[rev-vdW-DF2] SiHI2 adsorbed on Ru/Si-terminated CsCl-type RuSi(110) precovered with 3.1 PF3 per nm², A = 0.97 nm² (remark: this method missed its lab check on clean surfaces): formation energy (against HI(g), SiH4(g) and H2(g)) = -2.86 eV, change in adsorption energy from the clean surface (positive if weaker) = 0.64 eV
[optB88-vdW//rev-vdW-DF2] CH3CH2O/Rh(111) (methylcyclopentadienyl precoverage 1.9 nm⁻²), A = 1.57 nm² (remark: the same calculation in rev-vdW-DF2 missed its lab check on clean surfaces): formation energy (against CH4(g), H2O(g) and H2(g)) = 1.23 eV
[HISS] near-interface H interstitial in Si2N2O/Si(001), 4.5 Å into the amorphous Si2N2O from interface 2, bonded to 1 N at charge +1, bonded to 1 N at charge -1, Fermi level at the VBM of Si, against H2 molecules (remark: one site in one model; its rebonding leaves an atom further out short of a bond; the H stays a proton, with its electrons on the stack's own atoms; its depth differs with its charge; not checked against measurements): formation energy (charge -1) = 2.26 eV
[r2SCAN+rVV10//rev-vdW-DF2] SiClI adsorbed on Si-terminated Mo5Si3(110) (remark: the same calculation in rev-vdW-DF2 missed its lab check): formation energy (against HCl(g), SiH4(g), HI(g) and H2(g)) = -2.86 eV
[DD-PBE0] interstitial F in amorphous In-Zn oxide (In:Zn = 2:1), at a site where it rests at charge -1 as a fluoride ion, with F bonded to Zn at 1.95 Å, In at 2.30 Å, Zn at 2.47 Å, Fermi level at the conduction band minimum, against ½F2 (remark: a learned potential made the glass; not checked against measurements; one site in one model; includes a lasting rearrangement of the glass): formation energy (charge -1) = -3.33 eV
[rev-vdW-DF2] atomic Ru adsorbed on Al/Ru-terminated RuAl(110) (remark: this method missed its lab check): formation energy (against Ru(s)) = 1.53 eV
[HISS] interstitial O in a-InGaZnO4 at a reduced density of 5.53 g/cm³, at a site where it rests at charge 0 as a peroxide ion, with O bonded to Zn at 2.00 Å, In at 2.16 Å, and O bonded to Zn at 2.06 Å, Zn at 2.11 Å, In at 2.28 Å, Fermi level at the conduction band minimum, against ½O2 (remark: a learned potential made the glass; not checked against measurements, and a related check on crystals missed; one site in one model; includes a lasting rearrangement of the glass): formation energy (charge -2) = -1.86 eV
[rev-vdW-DF2] CH3CHOH adsorbed on Ir(111) already carrying 7.8 CO adsorbates per square nanometre, A = 1.03 nm² (remark: this method missed its lab check on clean surfaces; the layer rearranges into a higher form than its reference, and a lower one may exist): formation energy (against CH4(g), H2O(g) and H2(g)) = 1.66 eV, change in adsorption energy from the clean surface (positive if weaker) = 0.53 eV
[r2SCAN+rVV10//rev-vdW-DF2] atomic Al adsorbed on Al-terminated D023-ZrAl3(110) (remark: the same calculation in rev-vdW-DF2 missed its lab check): formation energy (against Al(s)) = 0.05 eV
[HSE06] C on Si's site near the interface of nitrided SiO2 on the polar faces of 4H-SiC, 3.2 Å into the 4H-SiC from interface 1, the Si face, (0001), of 4H-SiC against nitrided SiO2, at a site bonded to 4 C, Fermi level at the VBM of 4H-SiC, against graphite and Si (remark: one site in one model; not checked against measurements): formation energy (charge +1) = 3.86 eV, formation energy (charge 0) = 4.36 eV, formation energy (charge -1) = 7.10 eV
[r²SCAN] Ge_Al defect near the interface between amorphous Al2O3 and the amorphous InGa3Zn2O8 beneath it, 0.1 Å into the amorphous InGa3Zn2O8 from interface 1, at a site bonded to 5 O, Fermi level at the VBM of amorphous InGa3Zn2O8, against Ge and fcc Al (remark: one site in one model; not checked against measurements): formation energy (charge +1) = 1.96 eV
[optB88-vdW//rev-vdW-DF2] CH2 adsorbed on Mo(110) precovered with 4.5 N(CH3)2 per nm², 1.12 nm² cell (remark: the same calculation in rev-vdW-DF2 missed its lab check on clean surfaces; the layer rearranges into a higher form than its reference, and a lower one may exist): formation energy (against CH4(g) and H2(g)) = 0.53 eV, change in adsorption energy from the clean surface (positive if weaker) = 0.23 eV
[rev-vdW-DF2] HfBr2 adsorbed on the Si-terminated HfSi(210) surface (b < c < a) (remark: this method missed its lab check): formation energy (against Hf(s), HBr(g) and H2(g)) = -4.19 eV
[optB88-vdW//rev-vdW-DF2] CH2NH2 adsorbed on Al-terminated Ni2Al3(10-11) (remark: the same calculation in rev-vdW-DF2 missed its lab check): formation energy (against CH4(g), NH3(g) and H2(g)) = -0.37 eV
[HISS] V_O near the interface of amorphous HfO2 deposited on monolayer WS2, 4.3 Å deep in amorphous HfO2 from interface 2, site coordinated to 4 Hf, EF = 0 measured from the VBM of 1L WS2, molecular O2 reference (remark: one site in one model; includes a wider rearrangement of the stack; not converged with the cell's size; a lower structure may be missing; not checked against measurements): formation energy (charge +2) = -0.02 eV
[r²SCAN] Zn-for-Si substitution near the interface of a-SiO2 capping a-InGaZnO4 (model 2), 1.9 Å into the amorphous SiO2 from interface 2, at a site bonded to 4 O, Fermi level at the VBM of amorphous InGaZnO4, against hcp Zn and Si (remark: one site in one model; includes a wider rearrangement of the stack; not checked against measurements): formation energy (charge 0) = 7.41 eV, formation energy (charge -1) = 8.17 eV
[HSE06] B interstitial near the SiO2/Si3N4 interface, 1.1 Å into the amorphous Si3N4 from interface 2, bonded to 1 N + 2 O at charge +3, bonded to 1 N + 1 O + 1 Si at charge -1, Fermi level at the VBM of amorphous Si3N4, against α-rhombohedral B (remark: one site in one model; includes a wider rearrangement of the stack; its rebonding leaves an atom further out short of a bond; not checked against measurements): formation energy (charge +3) = -2.17 eV
[HISS] Al_Ga defect near the interface between amorphous Al2O3 and the amorphous InGaZnO4 beneath it, 6.3 Å into the amorphous InGaZnO4 from interface 1, at a site bonded to 4 O, Fermi level at the VBM of amorphous InGaZnO4, against fcc Al and α-Ga (remark: one site in one model; a hybrid's energy for a metal is a doubtful reference; not checked against measurements): formation energy (charge 0) = -2.87 eV
[rev-vdW-DF2] Cu(vtms) adsorbed on Al/Cu-terminated θ-CuAl2(101), vtms: vinyltrimethylsilane, SiC5H12 (remark: this method missed its lab check): formation energy (against Cu(s), CH4(g), SiH4(g) and H2(g)) = 2.29 eV
[HSE06] Ga_Si defect near the interface of Si3N4 with the polar faces of GaN, 0.8 Å into the amorphous Si3N4 from interface 2, the N face, (000-1), of GaN against Si3N4, at a site bonded to 4 N, Fermi level at the VBM of GaN, against α-Ga and Si (remark: one site in one model; a hybrid's energy for a metal is a doubtful reference; not checked against measurements): formation energy (charge 0) = 3.51 eV, formation energy (charge -1) = 4.32 eV
[HISS] near-interface O interstitial in HfO2/Si(001), 0.5 Å into the Si from interface 2, the lower (001) face of Si against HfO2, bonded to 2 Si at charge 0, Fermi level at the VBM of Si, against O2 molecules (remark: one site in one model; not checked against measurements): formation energy (charge 0) = -4.29 eV
[HSE06] single F-for-O substitution in an amorphous oxide with cation composition In:Ga:Zn = 1:1:2, on a threefold O site with Ga (1.84, 1.88 Å) and Zn (1.97 Å) neighbors in the defect-free host, Fermi energy at the conduction band edge, with respect to ½F2 and ½O2 (remark: a learned potential made the glass; not checked against measurements; one site in one model; includes a lasting rearrangement of the glass): formation energy (charge +1) = -0.74 eV
[HSE06] Si vacancy near the interface in a HfO2/SiO2/Si0.75Ge0.25(001) stack, Si0.75Ge0.25 strained to Si, 3.1 Å into the Si0.75Ge0.25 from interface 4, the lower (001) face of Si0.75Ge0.25 against SiO2, at a site bonded to 2 Ge + 2 Si, Fermi level at the VBM of Si0.75Ge0.25, against Si (remark: one site in one model; a nearby site is lower; a lower state of another sort isn't counted; not checked against measurements): formation energy (charge 0) = 3.63 eV
[r²SCAN] an interstitial O2 molecule in amorphous In-Zn oxide (In:Zn = 1:1), at a site beside a void where it rests at charge 0 as a triplet O2 molecule, with O bonded to no metal, and O bonded to In at 2.41 Å, In at 2.62 Å, Fermi level at the conduction band minimum, against O2 gas (remark: a learned potential made the glass; not checked against measurements, and a related check on crystals missed; without dispersion; one site in one model; in a larger cell the conduction band may take its electrons): formation energy (charge -2) = 0.43 eV